First-principles data

overall reaction RuO₄(g) + 4 HCHO(g) → Ru(s) + 4 CO₂(g) + 4 H₂(g); ωB97M(2) with measured sublimation enthalpies (remark: the same calculation in ωB97M-V missed its lab check); reaction enthalpy at 298 K -9.09 eV
the reaction Mo(PhEt)2(g) + 32/3 O3(g) → Mo(s) + 16 CO2(g) + 10 H2(g), PhEt: ethylbenzene; ωB97M(2) with measured sublimation enthalpies (remark: the same calculation in ωB97M-V missed its lab check); reaction enthalpy at 298 K -85.48 eV